{"compound": "CsCl-type ruthenium monoaluminide", "method": "PBE", "average DOS within approximately ±0.2 eV of the Fermi level [states/eV per atom]": 0.785, "mean Fermi velocity ⟨v_F⟩ [10⁵ m/s]": 5.611}
{"compound": "Ni₄As₃Bi", "space_group": "Imm2", "system": "(100) surface, 5.5 Å slab", "method": "LDA", "average DOS within approximately ±0.2 eV of the Fermi level [states/eV per atom]": 0.490}
{"compound": "InAl₃", "space_group": "Pmmm", "system": "(110) surface, 9.6 Å slab", "method": "PBE", "remark": "doubtful", "average DOS within approximately ±0.2 eV of the Fermi level [states/eV per atom]": 0.332}
{"compound": "MoRu", "space_group": "P6̄m2", "method": "revPBE", "average DOS within approximately ±0.2 eV of the Fermi level [states/eV per atom]": 0.890, "mean Fermi velocity ⟨v_F⟩ [10⁵ m/s]": 5.174}
{"compound": "TiNbB₂", "space_group": "Amm2", "system": "(010) surface, 4.9 Å slab", "method": "PBE", "average DOS within approximately ±0.2 eV of the Fermi level [states/eV per atom]": 0.995}
{"compound": "TlGaSeTe", "space_group": "R3m", "system": "2D form, 2-layer-thick film", "method": "LDA", "average DOS within approximately ±0.2 eV of the Fermi level [states/eV per atom]": 0.122}
{"compound": "WMoGeSi₃", "space_group": "Amm2", "system": "(010) surface, 6.9 Å slab", "method": "PBE", "average DOS within approximately ±0.2 eV of the Fermi level [states/eV per atom]": 0.668}
{"compound": "CoCuSn₂", "space_group": "P3̄m1", "system": "(112̄0) surface, 7.9 Å slab", "method": "LDA", "average DOS within approximately ±0.2 eV of the Fermi level [states/eV per atom]": 0.764}
{"compound": "ε-Ag₃Sn", "system": "(100) surface, 4.8 Å slab", "method": "vdW-DF-C09", "average DOS within approximately ±0.2 eV of the Fermi level [states/eV per atom]": 0.474}
{"compound": "Zr3MoN4", "space_group": "P-6m2", "system": "(11-20) surface, 6.2 Å film", "method": "r²SCAN", "average DOS within approximately ±0.2 eV of the Fermi level [states/eV per atom]": 0.512}
{"compound": "nickel antimonide sulfide", "space_group": "P2₁3", "system": "(001) surface, 5.9 Å slab", "method": "LDA", "average DOS within approximately ±0.2 eV of the Fermi level [states/eV per atom]": 0.639}
{"compound": "molybdenum tetraphosphide", "space_group": "C2/c", "system": "(001) surface, 5.4 Å slab", "method": "PBEsol", "average DOS within approximately ±0.2 eV of the Fermi level [states/eV per atom]": 0.432}
{"compound": "Rh", "space_group": "Fm-3m", "method": "PBEsol", "average DOS within approximately ±0.2 eV of the Fermi level [states/eV per atom]": 1.272, "mean Fermi velocity ⟨v_F⟩ [10⁵ m/s]": 6.198}
{"compound": "Fe2PtNi", "space_group": "Pmmm", "system": "(110) surface, 4.2 Å film", "method": "LDA", "average DOS within approximately ±0.2 eV of the Fermi level [states/eV per atom]": 1.223, "electron spin polarization in an energy window around E_F [%]": -65.01, "largest single-site spin moment (m_max) [Bohr magnetons]": 2.919}
{"compound": "L12 MnPt₃", "space_group": "Pm3̄m", "system": "(111) surface, 15.6 Å slab", "method": "r²SCAN", "remark": "doubtful", "average DOS within approximately ±0.2 eV of the Fermi level [states/eV per atom]": 0.708, "electron spin polarization in an energy window around E_F [%]": 8.55}
{"compound": "Ni2MnGa", "space_group": "I4/mmm", "system": "(100) surface, 3.7 Å film", "method": "LDA", "average DOS within approximately ±0.2 eV of the Fermi level [states/eV per atom]": 0.578, "electron spin polarization in an energy window around E_F [%]": -5.87, "largest single-site spin moment (m_max) [Bohr magnetons]": 4.203}
{"compound": "gold", "space_group": "I4/mmm", "system": "(100) surface, 11.9 Å slab", "method": "RPBE", "average DOS within approximately ±0.2 eV of the Fermi level [states/eV per atom]": 0.299}
{"compound": "fluorite-type cobalt disilicide", "method": "r²SCAN", "average DOS within approximately ±0.2 eV of the Fermi level [states/eV per atom]": 0.321, "mean Fermi velocity ⟨v_F⟩ [10⁵ m/s]": 7.895}
{"compound": "elemental ruthenium", "system": "(101̄0) surface, 4.6 Å slab", "method": "PBEsol", "average DOS within approximately ±0.2 eV of the Fermi level [states/eV per atom]": 1.413}
{"compound": "YTaC₂", "space_group": "R3̄m", "system": "(112̄0) surface, 6.5 Å slab", "method": "LDA", "average DOS within approximately ±0.2 eV of the Fermi level [states/eV per atom]": 0.224}
{"compound": "Li₅In₄", "space_group": "P3̄m1", "method": "r²SCAN", "average DOS within approximately ±0.2 eV of the Fermi level [states/eV per atom]": 0.156}
{"compound": "bcc Fe", "space_group": "Im-3m", "system": "(001) surface, 14.2 Å film", "method": "LDA", "average DOS within approximately ±0.2 eV of the Fermi level [states/eV per atom]": 1.168, "electron spin polarization in an energy window around E_F [%]": -3.69, "largest single-site spin moment (m_max) [Bohr magnetons]": 3.053}
{"compound": "Pt2Mo-type VNi₂", "space_group": "Immm", "system": "(001) surface, 7.5 Å slab", "method": "WC", "average DOS within approximately ±0.2 eV of the Fermi level [states/eV per atom]": 1.404}
{"compound": "hcp Cd", "space_group": "P63/mmc", "method": "RPBE", "average DOS within approximately ±0.2 eV of the Fermi level [states/eV per atom]": 0.357, "mean Fermi velocity ⟨v_F⟩ [10⁵ m/s]": 11.14}